Computed values

bare C54-TiSi2(001), I atom (bonded to Hf, and to Ti of the surface; one of 4 alike) of intact adsorbed HfI4, coverage 0.64 per nm²; RPBE ΔSCF on r²SCAN+rVV10 geometries (remark: its lab check passed, but had no case like this; the thin slab distorts; the surface is metastable, as it has a lower form); I 3d5/2 core-level binding energy (CLBE, Fermi-level reference, aligned to one measured peak): 619.77 eV
α-AlF<sub>3</sub>(01-12) decorated with a single added AlF<sub>3</sub> unit, ligand transfer F* + AlH(CH3)2 → H* + AlF(CH3)2, which hands H to the added Al atom (originally bonded to 5 F), 1.92 nm² surface cell; r²SCAN+rVV10; ΔZPE of adsorption before reaction: 0.12 eV; ΔZPE of reaction (separated reactants → separated products): 0.03 eV
HfF<sub>4</sub>(100) surface, reaction HfBr2* + F* + HBr(g) → HfBr3* + HF(g) at a top Hf atom (originally bonded to 6 F), 1.52 nm² surface cell; ωB97M-V//r²SCAN+rVV10 (remark: not checked against measurements; a state may be metastable); energy change on ligand uptake: 0.63 eV
bare Mo(110), etch step Cl2(g) → 2 Cl (each on 3 Mo) (Cl2 breaking its Cl-Cl bond), 1.12 nm² cell; r²SCAN+rVV10 (remark: not checked against measurements; no saddle was found); E<sub>TS</sub> − E<sub>IS</sub>: 0.00 eV